{"formula": "IrNi5CuPd", "sg": "Immm, No. 71", "xc": "MACE-MPA-0 (machine-learned potential)", "G_VRH [GPa]": 93.66, "E_VRH [GPa]": 244.4, "isotropic Poisson ratio (VRH)": 0.305, "polycrystalline longitudinal sound velocity [km/s]": 5.458, "transverse wave speed cT in a polycrystalline solid [km/s]": 2.893, "Debye temperature derived from elastic moduli [K]": 418.6}
{"formula": "Cd2GeSiN4", "sg": "I-42m", "case": "-1.5% biaxial strain in the (001) plane", "xc": "DFT-r2SCAN", "lattice constant a [Å]": 4.320, "c-axis lattice parameter [Å]": 10.47, "mass per unit volume [g cm⁻³]": 6.481, "average nearest-neighbor distance [Å]": 1.893, "minimum first-shell coordination distance d_min of N [Å]": 1.759, "largest N–ligand distance in the first coordination shell [Å]": 1.880}
{"formula": "zinc gallate spinel", "case": "+1.5% (001) biaxial strain", "xc": "DFT-HSE06", "volume [Å3/atom]": 10.5}
{"formula": "Co4NiAg3", "sg": "R-3m, No. 166", "case": "in the unit cell of Co4NiCu3", "xc": "AM05", "electronic density of states near the Fermi level (within about 0.2 eV) [states/eV per atom]": 1.093, "spin polarisation in the vicinity of the Fermi level [%]": -76.20, "maximum site-projected spin moment [Bohr magnetons]": 1.527}